Within scalar-relativistic r2SCAN, an isolated neutral Fe–Rh atom pair (lowest electronic state found, positive if the Rh end is positive) is found to have an electric dipole moment μ(r = 2 Å) of 0.03 D.
gaseous GaCl2(NC4H8) (name: dichloro(pyrrolidino)gallium) was studied in ωB97M-V without VV10//ωB97X-D3(BJ), where its dipole moment μ equals 2.92 D.
Within scalar-relativistic r2SCAN, an isolated neutral Y–Pd atom pair (lowest electronic state found, positive if the Pd end is positive) is found to have an electric dipole moment μ(r = 1.3 Å) of -4.93 D, an electric dipole moment μ(r = 1.4 Å) of -1.51 D, an electric dipole moment μ(r = 1.5 Å) of -1.64 D, an electric dipole moment μ(r = 1.6 Å) of -1.72 D, an electric dipole moment μ(r = 1.8 Å) of -1.91 D and an electric dipole moment μ(r = 2 Å) of -2.27 D.
gaseous WO2H2 (name: dihydridodioxotungsten) was studied in ωB97M-V without VV10//ωB97X-D3(BJ), where its dipole moment μ equals 2.77 D.
gaseous cyclo[C(C(CH3)2)CHCHC(CH2)CHCH] was studied in PBE0-D3(BJ), where its molecular dipole moment equals 1.60 D, its HOMO energy level equals -5.47 eV, its calculated HOMO–LUMO separation equals 3.90 eV, its zero-point energy equals 495.4 kJ mol⁻¹ and its molar entropy in the standard state at 298 K equals 396 J/(mol K).
Within scalar-relativistic r2SCAN, an isolated pair of neutral Ga and Zr atoms (lowest electronic state found, positive if the Zr end is positive) is found to have an electric dipole moment μ(r = 0.7 Å) of 4.51 D, an electric dipole moment μ(r = 0.8 Å) of 4.91 D, an electric dipole moment μ(r = 0.9 Å) of 5.17 D, an electric dipole moment μ(r = 1 Å) of 5.22 D, an electric dipole moment μ(r = 1.1 Å) of 5.83 D and an electric dipole moment μ(r = 1.2 Å) of 5.69 D.
an isolated neutral F–Se atom pair (lowest electronic state found, positive if the Se end is positive) was studied in scalar-relativistic r2SCAN, where its electric dipole moment μ(r = 0.15 Å) equals -0.03 D, its electric dipole moment μ(r = 0.2 Å) equals -0.37 D, its electric dipole moment μ(r = 0.25 Å) equals -4.55 D, its electric dipole moment μ(r = 0.3 Å) equals -3.01 D, its electric dipole moment μ(r = 0.35 Å) equals -1.77 D and its electric dipole moment μ(r = 0.4 Å) equals -0.44 D.
gaseous CrO(CH3O)(OH)Cl2 was studied in ωB97X-D3(BJ), where its μ equals 3.80 D.
Within ωB97X-D3(BJ), gaseous MoO2(SiClF2)Cl (remark: a species has a lower, rearranged form) is found to have a μ of 1.57 D.
gaseous SnH(NH2)3 (name: triamidohydridotin) was studied in ωB97M-V without VV10//ωB97X-D3(BJ), where its dipole moment μ equals 1.02 D.
Within scalar-relativistic r2SCAN, an isolated neutral Ne–Co atom pair (lowest electronic state found, positive if the Co end is positive) is found to have an electric dipole moment μ(r = 1.6 Å) of -2.79 D, an electric dipole moment μ(r = 1.8 Å) of -2.28 D, an electric dipole moment μ(r = 2 Å) of -1.81 D, an electric dipole moment μ(r = 2.2 Å) of -1.39 D, an electric dipole moment μ(r = 2.4 Å) of -1.03 D and an electric dipole moment μ(r = 2.6 Å) of -0.74 D.
gaseous Ir2(cod)2(OEt)2 (from the crystal with space group P2/c, 2 formula units per primitive cell) was studied in rev-vdW-DF2, where its μ equals 0.60 D, its Ir-O bond length (avg.) equals 2.080 angstrom, its Ir-C bond length (avg.) equals 2.103 angstrom and its mean bridged Ir-Ir distance equals 2.837 Å.